{"compound": "TlFeO2Br2", "space_group": "Pmm2", "method": "r2SCAN+U+rVV10", "electron effective mass along c [m₀]": 0.49, "electron effective mass along a [m₀]": 0.51, "m_e* along b [m₀]": 0.55}
{"compound": "LaMg5Ir2", "space_group": "Immm", "method": "DFT-r2SCAN", "real part of the dielectric constant at a wavelength of 633 nm": -6.6, "optical dielectric constant (imaginary part, 633 nm)": 14}
{"compound": "Ca3Ga8Al3", "space_group": "Immm", "method": "DFT-r2SCAN", "reflectance dip wavelength [nm]": 720, "reflectance at the dip [%]": 61}
{"compound": "Eu2Fe(BO3)2", "space_group": "C2/m", "method": "r2SCAN+U", "magnetization [T]": 0.92}